DFT results

Crystal & Space group & observed & Method & Remark & Bulk modulus [GPa] \\
\hline
Sr$_4$HfPbO$_8$ & No. 10 & - & CAM-B3LYP & - & 116 \\
La$_2$SeF$_2$Cl$_2$ & No. 166 & - & rVV10 & - & 44 \\
TaNb$_3$ & No. 129 & - & SevenNet-0 (machine-learned potential) & - & 181 \\
K$_2$NbRuO$_6$ & No. 123 & - & PBEsol & doubtful & 191 \\
rock-salt HfN & Fm-3m & bulk modulus 306 GPa (rock salt) & PBEsol & - & 294 \\
RbTlO & No. 160 & - & HSE12s+SOC & - & 29 \\
MgAg2Zn3 & P6/mmm & - & HSE06 & - & 74 \\
RhAsTe & No. 31 & - & PET-OMAD-S (machine-learned potential) & - & 120 \\
NbMo2Pt & P4/mmm & - & PBEsol & - & 260 \\
Pb$_4$Sn$_2$S$_3$Se$_3$ & No. 12 & - & MACE-MPA-0 (machine-learned potential) & - & 47 \\
Mo$_3$AsP$_2$ & No. 187 & - & PET-OMat-S (machine-learned potential) & - & 198 \\
Sr$_2$Cu$_2$ZrSe$_5$ & No. 12 & - & MACE-MPA-0 (machine-learned potential) & - & 44 \\
Sc2RuCo & Fm-3m & - & PBEsol & - & 145 \\
TaMo$_3$Au$_2$ & No. 38 & - & PET-OMat-S (machine-learned potential) & - & 200 \\
Ca$_2$SnSe$_3$ & No. 164 & - & PBEsol & - & 53 \\
As$_3$PTe$_6$ & No. 8 & - & PET-MAD-S 1.6+D3(BJ) (machine-learned potential) & - & 22 \\
Zn$_2$AlNO$_2$ & No. 36 & - & PET-OMat-S (machine-learned potential) & - & 144 \\
KAgZrF$_6$ & No. 149 & - & PET-MAD-S 1.6 (machine-learned potential) & - & 23 \\
La$_2$GaSi$_3$ & No. 25 & - & PBEsol & - & 84 \\
La$_2$ZrScGe$_2$ & No. 71 & - & PET-OMat-S (machine-learned potential) & - & 59 \\
GeSi5C6 & C222 & - & PET-OMAD-S (machine-learned potential) & - & 207 \\
CaCo$_2$Si$_2$N & No. 139 & - & HSE06 & - & 157 \\
Cd$_2$MgZn$_3$Te$_6$ & No. 1 & - & r2SCAN & - & 44 \\
AlLaSn & No. 139 & - & PBEsol & - & 63 \\